[LDA] ZrSnTe4, sheet: N(E) within ~0.4 eV of EF = 0.429 states/eV per atom